crystal  space group  system  method  remark  overall reaction energy, normalised to the number of atoms removed [eV]
bulk crystalline AlF3  R-3c  etch reaction AlF3(s) + iPrOH(g) → AlF2(OiPr)(g) + HF(g)  ωB97M-V//r²SCAN+rVV10  only r2SCAN+rVV10 has a lab check's verdict  3.70